Relaxed structures from a DFT study of O on C's site at the Si core of the basal 90° Shockley partial in SiC (P63mc)

They can include metastable forms and reference structures, such as a clean host or a free molecule. Learned potentials proposed many of the starting structures, and made any amorphous part.

The defect in the dipole's cell (C447OSi448), relaxed in r2SCAN:
896
Lattice="19.5304 -20.1947 -1.4829 17.7455 20.1947 1.5496 0 0 12.3107" pbc="T T T"
C 7.012 -2.981 -0.084
Si 5.334 -2.254 -0.101
C 19.109 -17.968 -0.021
Si 20.904 -17.344 -0.026
C 15.694 -15.423 0.001
C 20.987 -15.449 -0.005
Si 17.466 -14.8 0.001
Si 22.778 -14.825 -0.001
C 17.501 -12.906 0.018
C 22.816 -12.918 0.022
Si 15.737 -12.277 0.02
Si 21.043 -12.284 0.022
Si 26.389 -12.31 0.044
C 10.428 -10.421 0.028
C 15.736 -10.397 0.035
C 21.053 -10.387 0.038
C 26.4 -10.391 0.048
Si 13.962 -9.781 0.036
Si 19.272 -9.759 0.04
Si 24.62 -9.743 0.045
C 8.648 -7.956 0.006
Si 10.42 -7.36 0.038
C 31.814 -5.314 0.034
Si 6.935 -4.855 -0.032
Si 28.184 -4.574 0.039
C 33.739 -2.811 0.008
C 28.173 -2.581 0.02
Si 31.971 -2.143 0.003
C 13.94 -7.902 0.051
C 19.251 -7.861 0.056
C 24.617 -7.823 0.055
C 29.973 -7.819 0.051
Si 15.695 -7.26 0.058
Si 21.022 -7.228 0.058
Si 26.4 -7.173 0.057
C 10.412 -5.51 0.061
C 15.643 -5.375 0.079
C 20.968 -5.336 0.073
C 26.386 -5.246 0.065
Si 12.138 -4.821 0.082
Si 17.39 -4.727 0.08
Si 22.735 -4.688 0.075
C 12.083 -2.935 0.127
C 17.274 -2.835 0.099
C 22.614 -2.795 0.094
Si 15.478 -2.219 0.114
Si 20.783 -2.185 0.094
Si 26.257 -2.104 0.093
C 15.25 -0.333 0.141
C 20.561 -0.302 0.108
Si 18.756 0.324 0.11
Si 23.94 0.393 0.073
Si 10.319 -2.409 0.154
Si 13.423 0.279 0.191
C 9.896 -0.575 0.45
C 8.309 -0.559 1.1
Si 7.89 -2.393 1.441
C 2.934 -0.318 1.42
C 29.678 -0.183 1.436
Si 4.76 0.293 1.369
C 4.94 2.185 1.433
Si 6.778 2.769 1.439
Si 18.251 -17.331 1.522
C 23.659 -15.469 1.534
C 18.333 -15.439 1.537
Si 14.844 -14.769 1.544
Si 20.113 -14.81 1.538
Si 7.767 -7.353 1.539
C 7.78 -5.497 1.522
C 4.439 -2.876 1.45
Si 2.715 -2.214 1.456
Si 34.675 -2.184 1.541
C 34.892 -0.291 1.516
Si 36.69 0.334 1.517
Si 31.441 0.386 1.489
C 31.597 2.277 1.532
Si 33.367 2.883 1.533
C 6.821 4.679 1.494
C 12.206 9.781 1.55
Si 10.43 10.443 1.542
C 15.801 12.31 1.532
C 21.101 12.281 1.535
Si 17.585 12.932 1.53
Si 22.872 12.885 1.536
Si 12.243 12.979 1.531
C 17.646 14.824 1.511
C 22.909 14.761 1.513
Si 14.102 15.488 1.511
Si 19.437 15.452 1.504
C 19.557 17.349 1.475
Si 17.814 17.996 1.48
C 14.863 -12.888 1.559
C 20.153 -12.91 1.557
C 25.489 -12.941 1.575
Si 13.093 -12.274 1.56
Si 18.384 -12.281 1.56
Si 23.713 -12.292 1.566
C 13.088 -10.407 1.572
C 18.389 -10.392 1.576
C 23.726 -10.384 1.58
Si 11.313 -9.81 1.57
Si 16.613 -9.765 1.578
Si 21.944 -9.75 1.58
Si 27.292 -9.741 1.59
C 11.301 -7.948 1.578
C 16.588 -7.875 1.594
C 21.931 -7.843 1.594
C 27.297 -7.811 1.594
Si 13.053 -7.3 1.592
Si 18.351 -7.242 1.597
Si 23.71 -7.201 1.597
Si 29.081 -7.164 1.589
C 13.018 -5.426 1.617
C 18.294 -5.354 1.615
C 23.672 -5.294 1.608
C 29.094 -5.225 1.58
Si 9.542 -4.92 1.601
Si 14.75 -4.753 1.623
Si 20.052 -4.712 1.616
Si 30.93 -4.653 1.572
Si 25.452 -4.628 1.606
C 19.931 -2.82 1.632
C 31.004 -2.756 1.552
C 25.36 -2.693 1.621
Si 18.12 -2.201 1.639
Si 23.484 -2.151 1.629
Si 29.22 -2.021 1.552
C 23.256 -0.273 1.642
Si 21.418 0.344 1.639
C 10.508 2.086 1.646
C 15.934 2.203 1.64
C 21.248 2.231 1.622
C 26.45 2.336 1.641
Si 12.301 2.77 1.642
Si 17.696 2.839 1.626
Si 22.987 2.875 1.628
Si 28.179 3.014 1.561
C 12.235 4.674 1.599
C 17.612 4.727 1.601
C 22.922 4.755 1.598
C 28.179 4.863 1.564
Si 8.627 5.29 1.559
Si 14.019 5.333 1.597
Si 19.377 5.366 1.597
Si 24.668 5.419 1.596
Si 29.95 5.446 1.559
C 8.636 7.223 1.553
C 13.991 7.241 1.575
C 19.338 7.257 1.578
C 24.644 7.291 1.579
C 29.954 7.316 1.57
Si 12.203 7.867 1.567
Si 17.558 7.88 1.574
Si 22.871 7.889 1.576
Si 28.179 7.915 1.571
C 17.55 9.771 1.555
C 22.857 9.762 1.562
Si 15.776 10.409 1.55
Si 21.09 10.394 1.555
Si 26.397 10.375 1.567
C 9.557 -3.089 1.664
C 14.649 -2.86 1.652
Si 12.865 -2.261 1.675
C 17.913 -0.316 1.651
Si 16.1 0.309 1.67
C 12.574 -0.378 1.757
Si 10.703 0.185 1.889
Si 26.887 0.519 1.961
Si 7.492 0.207 2.748
C 5.621 -0.36 2.879
Si 6.935 -4.855 3.046
C 7.012 -2.981 2.994
Si 5.334 -2.254 2.977
C 32.27 -0.261 3.036
Si 2.076 0.322 2.969
Si 28.94 0.581 2.974
C 7.685 2.106 2.968
C 2.244 2.214 2.99
Si 4.057 2.828 2.981
Si 5.931 5.335 3.034
C 20.291 14.806 3.048
Si 22.071 15.421 3.043
Si 16.781 15.466 3.047
C 16.9 17.363 3.024
C 19.109 -17.968 3.059
Si 20.905 -17.344 3.052
C 15.697 -15.42 3.08
C 20.987 -15.449 3.073
Si 17.468 -14.799 3.081
Si 22.778 -14.825 3.077
C 17.503 -12.905 3.097
C 22.816 -12.918 3.1
Si 15.739 -12.274 3.1
Si 21.043 -12.284 3.1
Si 26.389 -12.31 3.121
C 10.428 -10.419 3.106
C 15.737 -10.395 3.115
C 21.053 -10.387 3.115
C 26.4 -10.391 3.126
Si 13.962 -9.781 3.115
Si 19.272 -9.758 3.118
Si 24.62 -9.742 3.122
C 8.647 -7.955 3.084
C 13.94 -7.901 3.13
C 19.251 -7.861 3.133
C 24.617 -7.823 3.133
C 29.973 -7.819 3.128
Si 10.42 -7.36 3.116
Si 15.695 -7.26 3.136
Si 21.023 -7.228 3.136
Si 26.4 -7.167 3.133
C 10.412 -5.51 3.139
C 20.97 -5.335 3.15
C 31.816 -5.315 3.112
C 26.384 -5.237 3.14
Si 28.186 -4.561 3.12
C 33.745 -2.812 3.086
C 28.177 -2.587 3.103
Si 31.979 -2.144 3.08
Si 34.055 0.35 3.056
C 34.215 2.242 3.071
C 29.054 2.436 3.089
Si 9.543 2.694 3.137
Si 30.797 2.964 3.079
C 9.527 4.629 3.116
C 14.933 4.711 3.141
C 20.275 4.737 3.138
C 25.55 4.818 3.134
C 30.829 4.832 3.094
Si 11.319 5.299 3.129
Si 16.707 5.355 3.136
Si 22.031 5.378 3.135
Si 27.303 5.462 3.107
C 11.31 7.223 3.107
C 16.67 7.253 3.115
C 21.996 7.264 3.117
C 27.295 7.323 3.11
Si 9.531 7.869 3.092
Si 14.884 7.875 3.111
Si 20.22 7.882 3.113
Si 25.52 7.907 3.115
C 9.537 9.794 3.081
C 14.882 9.774 3.092
C 20.208 9.766 3.096
C 25.51 9.768 3.107
Si 13.105 10.42 3.086
Si 18.439 10.403 3.091
Si 23.738 10.382 3.098
C 13.127 12.331 3.072
C 18.458 12.299 3.072
C 23.739 12.256 3.08
Si 14.921 12.946 3.069
Si 20.235 12.917 3.07
C 14.978 14.841 3.052
C 15.643 -5.376 3.157
Si 12.138 -4.821 3.159
Si 17.39 -4.728 3.158
Si 22.739 -4.687 3.153
C 12.082 -2.935 3.205
C 17.273 -2.836 3.176
C 22.626 -2.792 3.167
Si 10.319 -2.409 3.231
Si 15.477 -2.219 3.191
Si 20.793 -2.186 3.169
Si 26.237 -2.058 3.187
C 15.249 -0.334 3.217
C 20.585 -0.303 3.177
Si 18.769 0.324 3.182
Si 24.072 0.373 3.211
C 13.242 2.171 3.192
C 18.603 2.216 3.166
C 23.87 2.257 3.164
Si 15.015 2.819 3.174
Si 20.355 2.852 3.161
Si 25.582 2.951 3.165
C 25.845 -0.228 3.322
Si 13.423 0.279 3.268
C 9.895 -0.575 3.528
C 8.309 -0.559 4.178
Si 4.76 0.293 4.447
C 4.439 -2.876 4.528
Si 7.89 -2.393 4.519
Si 2.715 -2.214 4.534
C 2.934 -0.318 4.498
C 29.688 -0.191 4.503
C 4.94 2.185 4.511
Si 6.778 2.769 4.517
C 18.012 19.892 4.538
Si 18.25 -17.332 4.602
C 23.659 -15.469 4.611
C 18.333 -15.439 4.617
Si 14.836 -14.776 4.621
Si 20.113 -14.81 4.616
C 14.859 -12.893 4.636
C 20.153 -12.911 4.635
Si 13.092 -12.274 4.639
Si 18.384 -12.282 4.638
Si 23.713 -12.292 4.644
Si 11.312 -9.81 4.648
Si 7.767 -7.354 4.617
C 7.78 -5.497 4.599
Si 30.93 -4.655 4.649
C 31.009 -2.758 4.628
Si 34.676 -2.183 4.621
Si 29.224 -2.04 4.613
C 34.892 -0.29 4.601
Si 36.691 0.334 4.598
Si 31.454 0.389 4.569
C 31.606 2.281 4.613
Si 33.374 2.886 4.615
Si 28.18 3.028 4.629
C 6.821 4.679 4.572
C 28.183 4.875 4.639
Si 8.627 5.29 4.637
Si 29.954 5.454 4.635
C 8.636 7.223 4.63
C 29.956 7.322 4.648
Si 12.203 7.868 4.644
Si 28.18 7.918 4.65
C 12.206 9.781 4.627
C 17.55 9.771 4.633
C 22.857 9.763 4.639
Si 10.43 10.443 4.62
Si 15.776 10.409 4.628
Si 21.089 10.395 4.632
Si 26.397 10.376 4.645
C 15.801 12.31 4.61
C 21.1 12.282 4.613
Si 17.585 12.932 4.608
Si 22.872 12.885 4.614
Si 12.244 12.979 4.608
C 17.646 14.824 4.589
C 22.909 14.762 4.591
Si 14.104 15.487 4.589
Si 19.437 15.452 4.582
C 19.558 17.349 4.553
Si 17.814 17.996 4.558
C 25.489 -12.942 4.653
C 13.088 -10.407 4.651
C 18.389 -10.392 4.654
C 23.726 -10.385 4.657
Si 16.613 -9.765 4.657
Si 21.942 -9.752 4.658
Si 27.292 -9.741 4.667
C 11.301 -7.948 4.656
C 16.588 -7.875 4.673
C 21.928 -7.848 4.672
C 27.296 -7.81 4.67
Si 13.053 -7.3 4.671
Si 18.351 -7.242 4.675
Si 23.706 -7.206 4.674
Si 29.081 -7.164 4.666
C 13.018 -5.426 4.694
C 18.294 -5.354 4.692
C 23.665 -5.306 4.687
C 29.095 -5.23 4.657
Si 9.542 -4.92 4.679
Si 14.75 -4.753 4.7
Si 20.052 -4.713 4.692
Si 25.445 -4.639 4.692
C 9.557 -3.089 4.742
C 14.649 -2.86 4.729
C 19.932 -2.82 4.705
C 25.352 -2.745 4.714
Si 18.122 -2.201 4.713
Si 23.491 -2.152 4.712
C 17.916 -0.316 4.721
C 23.223 -0.277 4.736
Si 16.102 0.309 4.744
Si 21.421 0.339 4.722
C 10.508 2.086 4.723
C 15.934 2.203 4.716
C 21.248 2.229 4.701
C 26.443 2.384 4.706
Si 12.301 2.771 4.719
Si 17.697 2.838 4.702
Si 22.989 2.873 4.7
C 12.235 4.674 4.677
C 17.612 4.727 4.678
C 22.921 4.757 4.676
Si 14.019 5.333 4.674
Si 19.377 5.365 4.673
Si 24.667 5.423 4.67
C 13.991 7.241 4.652
C 19.338 7.258 4.655
C 24.644 7.294 4.656
Si 17.558 7.88 4.651
Si 22.87 7.89 4.654
Si 12.865 -2.261 4.753
C 12.574 -0.378 4.834
Si 26.649 0.536 4.901
Si 10.703 0.185 4.966
Si 7.492 0.207 5.826
C 5.621 -0.36 5.957
Si 2.076 0.322 6.048
Si 28.839 0.549 5.965
C 7.685 2.106 6.046
C 19.107 -17.969 6.138
Si 20.904 -17.345 6.131
Si 6.935 -4.855 6.123
C 7.012 -2.981 6.072
Si 5.334 -2.254 6.054
C 32.255 -0.261 6.121
Si 34.047 0.35 6.139
C 2.244 2.214 6.069
Si 4.057 2.828 6.059
Si 5.931 5.335 6.112
C 13.127 12.331 6.15
C 18.458 12.299 6.15
Si 14.921 12.946 6.147
Si 20.235 12.917 6.147
C 14.978 14.841 6.131
C 20.291 14.806 6.126
Si 22.071 15.421 6.121
Si 16.781 15.466 6.125
C 16.901 17.363 6.103
C 15.69 -15.425 6.158
C 20.986 -15.449 6.152
Si 17.464 -14.802 6.158
Si 22.778 -14.825 6.155
C 17.5 -12.907 6.174
C 22.816 -12.918 6.178
Si 15.736 -12.278 6.178
Si 21.042 -12.285 6.178
Si 26.39 -12.31 6.199
C 10.428 -10.421 6.185
C 15.736 -10.397 6.192
C 21.053 -10.389 6.193
C 26.4 -10.391 6.203
Si 13.962 -9.782 6.193
Si 19.272 -9.759 6.196
Si 24.62 -9.744 6.2
C 8.647 -7.956 6.162
C 13.94 -7.902 6.208
C 19.25 -7.862 6.211
C 24.616 -7.827 6.21
C 29.973 -7.82 6.206
Si 10.419 -7.36 6.194
Si 15.695 -7.26 6.214
Si 21.021 -7.23 6.213
Si 26.4 -7.172 6.213
C 10.412 -5.511 6.216
C 15.643 -5.376 6.235
C 20.966 -5.338 6.228
C 26.384 -5.253 6.221
C 31.815 -5.314 6.191
Si 12.138 -4.821 6.237
Si 17.39 -4.728 6.235
Si 22.735 -4.691 6.229
Si 28.182 -4.568 6.194
C 22.615 -2.799 6.243
C 33.741 -2.811 6.165
C 28.172 -2.595 6.173
Si 20.788 -2.186 6.245
Si 31.974 -2.146 6.16
C 18.599 2.216 6.242
C 34.214 2.241 6.153
C 23.866 2.258 6.243
C 29.014 2.398 6.153
Si 9.543 2.694 6.214
Si 20.351 2.852 6.234
Si 30.773 2.944 6.153
Si 25.575 2.962 6.239
C 9.527 4.629 6.193
C 14.933 4.711 6.218
C 20.273 4.738 6.215
C 25.547 4.825 6.212
C 30.816 4.818 6.169
Si 11.319 5.299 6.207
Si 16.707 5.355 6.213
Si 22.029 5.38 6.211
Si 27.302 5.463 6.184
C 11.31 7.223 6.185
C 16.67 7.253 6.193
C 21.995 7.265 6.194
C 27.295 7.324 6.188
Si 9.531 7.87 6.17
Si 14.884 7.875 6.188
Si 20.219 7.883 6.191
Si 25.52 7.907 6.193
C 9.537 9.794 6.159
C 14.882 9.774 6.17
C 20.207 9.766 6.174
C 25.51 9.769 6.185
Si 13.105 10.42 6.164
Si 18.438 10.404 6.169
Si 23.738 10.383 6.176
C 23.739 12.256 6.157
C 12.083 -2.935 6.282
C 17.274 -2.835 6.252
Si 10.319 -2.409 6.309
Si 15.478 -2.219 6.268
Si 26.222 -2.071 6.26
C 15.25 -0.334 6.293
C 20.563 -0.304 6.251
Si 13.423 0.279 6.344
Si 18.76 0.323 6.257
Si 24.04 0.367 6.297
C 13.242 2.171 6.27
Si 15.015 2.819 6.251
C 25.831 -0.222 6.395
C 9.896 -0.575 6.605
C 8.309 -0.559 7.256
Si 4.761 0.293 7.525
C 4.439 -2.877 7.606
Si 7.89 -2.393 7.597
Si 2.716 -2.214 7.612
C 2.935 -0.318 7.576
C 29.605 -0.183 7.559
Si 31.403 0.388 7.64
C 4.94 2.185 7.589
Si 6.779 2.769 7.594
C 6.821 4.679 7.649
C 19.557 17.349 7.631
Si 17.814 17.996 7.637
C 18.011 19.892 7.618
Si 18.244 -17.334 7.679
C 23.659 -15.469 7.689
C 18.329 -15.441 7.694
Si 14.83 -14.781 7.7
Si 20.111 -14.812 7.694
C 14.856 -12.897 7.714
C 20.152 -12.912 7.713
C 25.489 -12.942 7.731
Si 13.09 -12.279 7.717
Si 18.383 -12.283 7.716
Si 23.713 -12.292 7.722
C 13.087 -10.41 7.729
C 18.389 -10.394 7.732
C 23.726 -10.386 7.735
Si 11.312 -9.811 7.726
Si 16.613 -9.766 7.734
Si 21.942 -9.753 7.735
Si 27.292 -9.742 7.746
C 11.301 -7.949 7.734
C 21.927 -7.849 7.749
C 27.296 -7.813 7.75
Si 7.767 -7.354 7.694
Si 13.053 -7.3 7.748
Si 29.08 -7.164 7.744
C 7.78 -5.498 7.677
C 29.092 -5.23 7.736
Si 30.925 -4.654 7.727
C 30.998 -2.754 7.705
Si 34.672 -2.183 7.699
Si 29.205 -2.04 7.684
C 34.884 -0.29 7.681
Si 36.686 0.334 7.677
C 31.587 2.276 7.688
Si 33.361 2.881 7.692
Si 28.168 3.011 7.708
C 28.178 4.862 7.714
Si 8.627 5.29 7.714
Si 24.663 5.425 7.748
Si 29.948 5.445 7.712
C 8.636 7.223 7.708
C 13.991 7.241 7.73
C 19.338 7.258 7.732
C 24.642 7.295 7.734
C 29.954 7.316 7.725
Si 12.204 7.867 7.722
Si 17.558 7.88 7.729
Si 22.869 7.891 7.731
Si 28.179 7.915 7.728
C 12.206 9.781 7.705
C 17.55 9.771 7.711
C 22.856 9.763 7.717
Si 10.43 10.443 7.697
Si 15.776 10.409 7.706
Si 21.089 10.395 7.71
Si 26.397 10.375 7.723
C 15.801 12.311 7.688
C 21.1 12.282 7.69
Si 17.585 12.932 7.685
Si 22.872 12.885 7.691
Si 12.243 12.978 7.687
C 17.646 14.824 7.667
C 22.909 14.761 7.668
Si 14.102 15.487 7.667
Si 19.437 15.452 7.66
C 16.587 -7.876 7.75
Si 18.35 -7.243 7.753
Si 23.705 -7.208 7.751
C 13.018 -5.426 7.772
C 18.293 -5.355 7.77
C 23.662 -5.31 7.764
Si 9.542 -4.92 7.757
Si 14.75 -4.753 7.778
Si 20.05 -4.713 7.769
Si 25.442 -4.645 7.765
C 9.557 -3.089 7.82
C 14.65 -2.86 7.806
C 19.929 -2.821 7.783
C 25.34 -2.751 7.79
Si 12.866 -2.261 7.83
Si 18.119 -2.201 7.791
Si 23.476 -2.155 7.785
C 17.908 -0.316 7.799
C 23.177 -0.281 7.808
Si 16.098 0.309 7.821
Si 21.392 0.339 7.791
C 10.508 2.086 7.801
C 15.933 2.203 7.793
C 21.238 2.23 7.776
C 26.428 2.38 7.784
Si 12.301 2.77 7.797
Si 17.695 2.839 7.779
Si 22.977 2.877 7.771
C 12.236 4.674 7.755
C 17.612 4.727 7.755
C 22.917 4.759 7.753
Si 14.019 5.333 7.752
Si 19.377 5.366 7.75
C 12.575 -0.377 7.912
Si 10.703 0.186 8.044
Si 26.6 0.53 7.99
Si 7.492 0.207 8.903
C 5.622 -0.36 9.034
C 7.012 -2.981 9.149
Si 5.335 -2.254 9.132
Si 2.076 0.321 9.124
Si 28.793 0.539 9.092
C 7.686 2.106 9.123
C 2.244 2.214 9.146
Si 4.058 2.827 9.136
C 19.107 -17.969 9.212
Si 20.903 -17.345 9.207
C 15.687 -15.428 9.235
C 20.986 -15.45 9.228
Si 17.461 -14.803 9.236
Si 22.778 -14.825 9.232
C 8.648 -7.956 9.239
Si 6.935 -4.855 9.201
C 33.735 -2.809 9.242
Si 31.964 -2.145 9.236
C 32.22 -0.26 9.194
Si 34.027 0.349 9.213
C 34.203 2.239 9.23
C 29.001 2.389 9.234
Si 30.761 2.935 9.233
C 30.81 4.81 9.248
Si 5.931 5.335 9.19
Si 9.531 7.869 9.248
C 9.537 9.793 9.237
C 14.882 9.774 9.248
Si 13.105 10.419 9.242
Si 18.438 10.404 9.247
C 13.127 12.331 9.228
C 18.458 12.299 9.227
C 23.74 12.255 9.235
Si 14.921 12.947 9.225
Si 20.235 12.917 9.225
C 14.977 14.842 9.209
C 20.291 14.806 9.203
Si 22.071 15.421 9.199
Si 16.78 15.466 9.203
C 16.898 17.364 9.181
C 17.499 -12.909 9.252
C 22.816 -12.919 9.255
Si 15.734 -12.28 9.255
Si 21.042 -12.285 9.255
Si 26.39 -12.311 9.277
C 10.428 -10.423 9.262
C 15.735 -10.399 9.27
C 21.053 -10.389 9.271
C 26.4 -10.392 9.281
Si 13.962 -9.782 9.27
Si 19.272 -9.759 9.273
Si 24.62 -9.744 9.277
C 13.94 -7.903 9.285
C 19.25 -7.862 9.289
C 24.616 -7.826 9.288
C 29.973 -7.82 9.284
Si 10.42 -7.36 9.272
Si 15.695 -7.26 9.292
Si 21.021 -7.23 9.29
Si 26.399 -7.173 9.29
C 10.412 -5.511 9.294
C 15.643 -5.376 9.312
C 20.966 -5.337 9.306
C 31.813 -5.314 9.268
C 26.381 -5.25 9.3
Si 12.138 -4.821 9.315
Si 17.39 -4.727 9.313
Si 22.734 -4.692 9.305
Si 28.178 -4.565 9.271
C 17.274 -2.834 9.331
C 22.612 -2.799 9.322
C 28.16 -2.589 9.251
Si 15.478 -2.218 9.346
Si 20.781 -2.185 9.323
Si 26.208 -2.071 9.323
C 20.545 -0.303 9.328
Si 18.75 0.324 9.335
C 13.242 2.172 9.348
C 18.596 2.216 9.321
C 23.847 2.258 9.314
Si 9.544 2.694 9.292
Si 15.015 2.819 9.329
Si 20.347 2.854 9.311
Si 25.556 2.959 9.313
C 9.528 4.629 9.271
C 14.933 4.711 9.296
C 20.272 4.738 9.293
C 25.542 4.821 9.29
Si 11.319 5.299 9.284
Si 16.707 5.355 9.291
Si 22.028 5.381 9.289
Si 27.3 5.453 9.262
C 11.31 7.223 9.263
C 16.67 7.253 9.27
C 21.995 7.265 9.273
C 27.294 7.316 9.266
Si 14.884 7.874 9.266
Si 20.219 7.883 9.269
Si 25.52 7.903 9.272
C 20.207 9.766 9.252
C 25.511 9.766 9.263
Si 23.738 10.381 9.254
C 12.083 -2.935 9.36
Si 10.319 -2.409 9.387
C 15.25 -0.333 9.372
C 25.736 -0.239 9.432
Si 13.423 0.279 9.423
Si 23.984 0.367 9.352
C 9.896 -0.575 9.683
C 8.309 -0.559 10.333
Si 4.761 0.293 10.602
C 4.439 -2.877 10.683
Si 7.89 -2.393 10.674
Si 2.716 -2.214 10.689
C 2.935 -0.318 10.653
C 34.884 -0.291 10.748
C 29.592 -0.184 10.685
Si 36.686 0.333 10.75
Si 31.389 0.383 10.735
C 4.94 2.185 10.666
Si 6.779 2.769 10.672
C 6.821 4.679 10.727
C 17.646 14.824 10.744
C 22.909 14.761 10.746
Si 14.1 15.489 10.744
Si 19.437 15.452 10.738
C 19.557 17.349 10.708
Si 17.814 17.996 10.714
C 18.012 19.892 10.693
Si 18.248 -17.333 10.754
C 23.659 -15.469 10.767
C 18.331 -15.44 10.77
Si 14.827 -14.787 10.777
Si 20.112 -14.811 10.771
C 14.854 -12.9 10.792
C 20.153 -12.911 10.79
C 25.489 -12.942 10.808
Si 13.089 -12.278 10.793
Si 18.384 -12.283 10.793
Si 23.713 -12.292 10.799
C 13.087 -10.41 10.805
C 18.389 -10.393 10.809
C 23.726 -10.385 10.813
Si 11.312 -9.811 10.803
Si 16.613 -9.765 10.811
Si 21.943 -9.752 10.813
Si 27.292 -9.743 10.823
C 11.301 -7.949 10.811
C 16.588 -7.875 10.827
C 21.929 -7.846 10.827
C 27.296 -7.812 10.827
Si 7.767 -7.354 10.772
Si 13.053 -7.3 10.825
Si 18.351 -7.242 10.83
Si 23.707 -7.205 10.829
Si 29.08 -7.165 10.821
C 7.78 -5.498 10.755
C 13.018 -5.426 10.85
C 18.293 -5.354 10.848
C 23.665 -5.302 10.842
C 29.092 -5.228 10.812
Si 9.542 -4.92 10.834
Si 20.051 -4.713 10.848
Si 30.927 -4.654 10.804
Si 25.446 -4.641 10.844
C 30.996 -2.756 10.784
Si 34.671 -2.183 10.775
Si 29.207 -2.034 10.76
C 31.579 2.27 10.768
Si 22.976 2.881 10.845
Si 33.354 2.878 10.771
Si 28.155 2.988 10.791
C 12.236 4.674 10.832
C 17.612 4.727 10.834
C 22.918 4.758 10.833
C 28.171 4.845 10.795
Si 8.627 5.29 10.792
Si 14.019 5.333 10.83
Si 19.376 5.366 10.829
Si 24.666 5.416 10.831
Si 29.942 5.435 10.792
C 8.636 7.223 10.786
C 13.991 7.241 10.808
C 19.338 7.258 10.811
C 24.644 7.289 10.815
C 29.951 7.309 10.803
Si 12.204 7.867 10.8
Si 17.558 7.88 10.807
Si 22.87 7.889 10.81
Si 28.178 7.912 10.805
C 12.206 9.781 10.783
C 17.55 9.771 10.789
C 22.857 9.761 10.795
Si 10.43 10.443 10.775
Si 15.776 10.409 10.783
Si 21.09 10.394 10.788
Si 26.397 10.374 10.801
C 15.801 12.31 10.766
C 21.101 12.281 10.768
Si 17.585 12.932 10.763
Si 22.872 12.884 10.769
Si 12.243 12.979 10.764
Si 14.75 -4.753 10.856
C 9.557 -3.089 10.897
C 14.649 -2.86 10.884
C 19.929 -2.819 10.864
C 25.35 -2.729 10.879
Si 12.865 -2.261 10.908
Si 18.119 -2.2 10.871
Si 23.464 -2.155 10.862
C 17.911 -0.315 10.883
C 23.145 -0.281 10.877
Si 16.099 0.31 10.902
Si 21.368 0.34 10.866
Si 26.59 0.5 10.937
C 10.508 2.086 10.878
C 15.933 2.203 10.872
C 21.237 2.231 10.855
C 26.406 2.352 10.855
Si 12.301 2.77 10.875
Si 17.695 2.839 10.858
C 12.575 -0.377 10.99
Si 10.703 0.186 11.122
Si 7.492 0.207 11.981
C 5.621 -0.36 12.112
O 25.558 -0.253 12.21
Si 2.076 0.321 12.201
Si 28.708 0.479 12.234
C 7.686 2.106 12.201
C 2.244 2.214 12.223
Si 4.057 2.827 12.214
C 32.252 -0.262 12.264
Si 34.043 0.349 12.286
C 34.211 2.24 12.303
C 28.975 2.352 12.319
Si 30.746 2.915 12.312
C 9.527 4.629 12.349
C 30.802 4.798 12.327
Si 5.931 5.335 12.267
Si 27.302 5.452 12.341
C 11.31 7.223 12.34
C 16.67 7.253 12.348
C 27.294 7.315 12.343
Si 9.531 7.869 12.325
Si 14.884 7.875 12.344
Si 20.219 7.882 12.347
Si 25.521 7.905 12.349
C 9.537 9.793 12.314
C 14.882 9.774 12.325
C 20.208 9.766 12.33
C 25.511 9.766 12.34
Si 13.105 10.42 12.319
Si 18.439 10.403 12.324
Si 23.739 10.381 12.331
C 13.127 12.331 12.305
C 18.458 12.299 12.305
C 23.74 12.255 12.313
Si 14.921 12.947 12.302
Si 20.235 12.917 12.303
C 14.977 14.842 12.285
C 20.291 14.806 12.281
Si 22.071 15.421 12.276
Si 16.78 15.466 12.28
C 16.898 17.364 12.258
C 13.242 2.172 12.426
C 18.599 2.216 12.401
C 23.863 2.252 12.39
Si 9.543 2.694 12.37
Si 15.015 2.819 12.407
Si 20.35 2.854 12.393
Si 25.586 2.934 12.41
C 14.933 4.711 12.374
C 20.273 4.738 12.372
C 25.549 4.803 12.374
Si 11.319 5.299 12.362
Si 16.707 5.355 12.369
Si 22.029 5.379 12.369
C 21.995 7.264 12.351
C 18.012 19.892 13.769
